Formula & System & Method & Remark & ΔIP vs. bare film (bulk VBM reference, mean of both surfaces) [eV] \\
\hline
slab model of the tetragonal ZrO2 (110) surface (P42/nmc, free-standing, 4 cation layers) & Miller indices referred to a 3.6 × 3.6 × 5.2 Å cell, 2 H2O adsorbed per 26 Å² surface cell on each side & one-shot HSE06 on r2SCAN+rVV10 orbitals and geometries & not checked against measurements; the bare film was held to its symmetry; sensitive to the arrangement of H & -2.20 \\
free-standing Hf0.5Zr0.5O2 slab (parent phase: monoclinic P21/c, orientation: (-111), cation layers: 5) & alternating Hf and Zr planes, 1 NH3 adsorbed per 44 Å² cell on each surface & one-shot HSE06 on r2SCAN+rVV10 orbitals and geometries & not checked against measurements; sensitive to the arrangement of H & -1.53 \\
slab model of the tetragonal HfO2 (112) surface (P42/nmc, free-standing, 8 cation layers) & Miller indices referred to a 3.6 × 3.6 × 5.2 Å cell, 1 HCl adsorbed per 36 Å² surface cell on each side & one-shot HSE06 on r2SCAN+rVV10 orbitals and geometries & not checked against measurements; it may have no barrier to the lower form; sensitive to the arrangement of H; only metastable & 2.60 \\